Tl₂Cr₂GeS₆ [C2/m, No. 12] by DFT (r2SCAN) → total magnetic moment per atom 0.0 μB per atom
Ba₂Y₃Sn₄ [P2₁/c, No. 14] by DFT (r2SCAN) → shortest Sn–Sn distance 3.00 Å, closest Y–Sn contact distance 3.14 Å, closest Ba–Sn contact distance 3.49 Å
Nb₂FeB₂ [Cmmm, No. 65] by DFT (r2SCAN) → shortest B–B distance 1.81 Å, closest Fe–B contact distance 2.38 Å, closest Nb–B contact distance 2.40 Å
Rb₂SrPbF₆ [Fm3̄m, No. 225] by hybrid DFT (HSE06) → computed smallest direct band-gap energy Eg,dir 5.99 eV, computed E_gap with SO coupling 5.59 eV, computed lowest direct energy gap with spin–orbit effects 5.59 eV